ZrPtNi3Pd (No. 160) / DFT-LDA (remark: doubtful: the cell and its end members may not have kept one structure) / energy of mixing from ZrPtNi4 and ZrPtPd4 in the F-43m structure 14.80 meV/atom